Crystal; Symmetry; System; Functional; Remark; Heat of formation [eV atom⁻¹]
V2Cs2I3Br3; P-3m1; periodic 2/2 multilayer; PET-OMat-S+D3(BJ) (machine-learned potential); not the ground state; -1.32